Simulation summary

[r2SCAN] Mn2NiCuAs2 [P-4m2]: maximum atomic magnetic moment μ_max = 3.97 Bohr magnetons, μ_0M = 1.12 T, magnitude of the spin polarization at the Fermi level = 100 %, lowest energy among non-FM spin configurations, referenced to FM = 109.8 meV per magnetic atom